Calculations on an O atom (bonded to 2 Ga and 3 Zn at 1.86 to 2.35 Å) in low-density non-crystalline InGaZnO4 (mass density 5.53 g/cm³) (no defects, quench #3) with r2SCAN with semicore states (remark: such values missed their lab check; a learned potential made the glass) yield a C_Q(¹⁷O) of 1.05 MHz.